We ran LAK + defect scattering theory on P on Si's site near Si on Co's site in cubic CoSi in P213 (remark: not checked against measurements; only the initial slope, as a whole at.% may add far less; another form has nearly the same energy; may not be converged with the cell's size) and found that its residual resistivity per atomic percent in the dilute limit is 5340 μΩ cm per at.%. When the gas-phase dissociative ionization e⁻ + Si(NMe2) → Si + NMe2⁺ (rearranged) + 2 e⁻ is calculated with CCSD(T)//ωB97X-D3(BJ) (remark: not checked against measurements), the thermochemical threshold Eth(0 K) is 9.68 eV. When 1,3-CHD* → cyclo[CH2CHCHCHCHCH]* + H* on the Pt(111) surface (chd: 1,3-cyclohexadiene) is calculated with non-spin-polarized r²SCAN+rVV10//rev-vdW-DF2 (remark: the same calculation in rev-vdW-DF2 missed its lab check; these minima needn't be the lowest), the forward activation energy from the local minimum immediately preceding the transition state is 0.598 eV and the reverse Ea from the product-side minimum next to the TS is 0.974 eV. When one Br atom on free-standing graphene with a divacancy whose 4 rim atoms are replaced by O (where it lands) is calculated with r²SCAN+rVV10 (remark: within the noise), the maximum guest harmonic frequency in the rigid-sheet approximation is 94 cm⁻¹, the 2nd highest harmonic vibrational frequency of the guest (sheet fixed) is 52 cm⁻¹ and the wavenumber of the guest's 3rd highest vibration in the harmonic approximation (sheet immobilized) is 47 cm⁻¹. We ran DD-r²SCAN on Br at the O position in bixbyite In2O3 (net spin moment: 1 μB for charge +2, 0 μB for charge +1) (remark: the host also self-traps holes; such values missed their lab check) and found that its vertical excitation energy from the VBM to the defect level, initial charge state +2 is 2.21 eV. We ran PBEsol on the band of the Si-O stretch of OH bonded to Si (one mode per cell) at the reacting site after the step O-H* + O-MoO2Cl* → (O)2MoO2* + HCl (earlier: MoO2Cl2 binds at O-H and loses Cl as HCl) on Si(100)-(2×1), with one OH and one H on each dimer, and every OH on the same side of the row (1.2 nm² cell) (remark: not checked against measurements; the product may have lower forms; rough, from few k-points) and found that its absolute IR intensity A per cell (E ∥ surface, both directions summed) is 57 km/mol. We ran r2SCAN on a self-supporting film (orientation (110), thickness 5.05 nm) of cubic RhAl in Pm-3m (24-layer slab) (remark: not checked against measurements) and found that its E − E_bulk per atom at 0 K is 0.064 eV/atom and its excess energy normalized by the nominal surface area at 0 K is 1.96 J/m2. We ran ωB97M-V//r²SCAN+rVV10 on the reaction Ga(OCH3)* + F* + CH3OH(g) → Ga(OCH3)2* + HF(g) at the added Ga atom (originally bonded to 6 F) on GaF3(01-12) with an extra GaF3 formula unit (periodic surface cell, 2.01 nm² in area) (remark: not checked against measurements; a state may be metastable) and found that its ligand-uptake reaction energy is -0.23 eV. When a pair made of In at the Hf position and the H interstitial in monoclinic HfO2 (charge +1, spin 1/2, about C1 symmetry, nucleus: O with 2 Hf at 2.07 to 2.11 Å and 1 O at 2.32 Å, with the most spin) is calculated with HSE06, the ¹⁷O A-tensor eigenvalue of smallest magnitude is 48.0 MHz, the intermediate-magnitude principal value of the ¹⁷O hyperfine tensor is 49.7 MHz, the oxygen-17 hyperfine interaction tensor eigenvalue farthest from zero is -245 MHz and the core-polarization contribution to the ¹⁷O isotropic hyperfine coupling constant is 84.0 MHz. When the reaction SiH2Cl* → SiH2* + Cl* (decomposition of an adsorbed fragment; the group's Cl moves to a surface Ge atom that is three or more bonds from its site, and its Si atom bonds to a surface Ge atom that is two bonds from its site) at the two atoms of one dimer (Ge-SiH2Cl and Ge-Cl) on Si(001) 2×1 surface with the first layer replaced by Ge, without co-adsorbates (slab model with a 2.36 nm² lateral cell) is calculated with r²SCAN+rVV10 (remark: this method missed its lab check on barriers; the reference surface relaxed to a lower form), the reaction barrier is 0.75 eV and the reverse reaction barrier is 0.38 eV. When the aqueous oxidation of the Ga-As bond of Ga(OH)2(H2O)-AsH2 (a cluster model of GaAs) by H2O2 (2 further explicit waters, etchant at 1 mol/L, a second alternative to the lowest path found, multistep oxidation) is calculated with LC-ωPBE-D3(BJ)/SMD//B3LYP-D4 (remark: this method missed its lab check; the metal has fewer neighbors than in many solids, so may react far more easily than its film; the metal may hold too few waters; ωB97M-V's barriers on metals are below measured ones), the ΔG‡(25 °C, largest rise from reactants or any earlier minimum) is 140.9 kJ/mol. When gaseous ZrCpBr3 (name: tribromo(cyclopentadienyl)zirconium) is calculated with G0W0@ωB97X-D3(BJ)//ωB97X-D3(BJ) (remark: not checked against measurements), the binding energy of the occupied level numbered 13 from the HOMO, degenerate sets counted once is 23.3 eV, the binding energy of the occupied level numbered 14 from the HOMO, degenerate sets counted once is 23.6 eV, the binding energy of the occupied level numbered 15 from the HOMO, degenerate sets counted once is 28.0 eV and the binding energy of the occupied level numbered 16 from the HOMO, degenerate sets counted once is 37.8 eV. We ran ωB97X-D3(BJ) on the saddle point for the gas-phase PtF6 + CH3CH2OH → Pt(CH3CH2O)F5 + HF protonolysis reaction (step 2 of 2 on the triplet surface) and found that its magnitude of the imaginary wavenumber is 122 cm⁻¹, its sum of Hirshfeld charges on the atoms of the first reactant is -0.27 e and its summed atomic spin populations Σρ_spin of the reactant 1 fragment is 0.99. We ran r²SCAN on r²SCAN+rVV10 geometries on one NO molecule in amorphous SiBCN network in which 8% of the atoms are hydrogen (simulation cell Si28B24N54C8H10) (at one cell's bottleneck, in a ring of 2 Si, 5 B, 2 C and 5 N atoms, centred 1.23 Å from the nearest atom of the undisturbed glass, closest contact O to H 1.81 Å) (remark: not checked against measurements; the glass is a bond-switching model; the search can miss sites where the gas takes an electron or reacts; for the intact gas, which may also react with the glass) and found that its activation energy for permeation, from the gas phase to the top of the easiest path through the glass is 1.67 eV and its diffusion activation energy ED (maximum along the most favourable pathway through the glass, measured from the most stable site) is 1.83 eV. When adsorbed CH2CH2I on Ir(111) with preadsorbed F at 11.6 atoms/nm² (slab area 1.03 × 10⁻¹⁴ cm² per cell) is calculated with rev-vdW-DF2, the q_ads (Bader) is 0.68 e, the ΔΦ (after minus before adsorption) is -1.51 eV and the highest harmonic vibrational frequency of the adsorbate is 3012 cm⁻¹. When SiH2(NHtBu)2 adsorbed on α-cristobalite SiO2(101) with 4.9 F per nm² (undissociated, 0.61 molecules/nm²) is calculated with ωB97M-V//r²SCAN+rVV10 (remark: not checked against measurements), the adsorption energy, negative when adsorption is favourable is -0.66 eV.